First-principles data

formula  symmetry  system  method  result
Gd<sub>2</sub>Th<sub>3</sub>C  R-3m  -  r²SCAN  V/N 29 Å³/atom
Na3Ni11Co3O28  P1  no spin  r2SCAN+rVV10  shear modulus 38.2 GPa; elastic modulus (E) 96.5 GPa
NaBa<sub>2</sub>Ag<sub>6</sub>  P6/mmm  -  r²SCAN  theoretical density 6.50 g/cc; decomposition energy (negative if stable) 38 meV per atom; cohesive energy 2.67 eV per atom; DOS at E<sub>F</sub> 0.40 per eV per atom
ThFe4P12  Im-3  gap: HSE06, wavelength: 589, thickness: 500  r2SCAN with independent particles and HSE06's gap, at 589 nm  optical constant n at 589 nm 5.38; birefringence Δn at 589 nm 0.000